| crystal | case | theory | remark | quadrupole coupling C_Q of ¹⁷O [MHz] |
|---|---|---|---|---|
| amorphous InGaZnO4 quenched at 270 K/ps | O atom (bonded to 2 In and 2 Zn; 3.45 Å from the defect) at an O vacancy (charge 0; the missing O was bonded to 1 In, 1 Ga and 2 Zn; nearest metals Zn at 1.8 Å, Ga at 1.9 Å, In at 2.0 Å, Zn at 2.5 Å and Zn at 3.7 Å) | LAK on r2SCAN geometries | such values missed their lab check; a learned potential made the glass; the sign means little, as η is near 1 | -3.13 |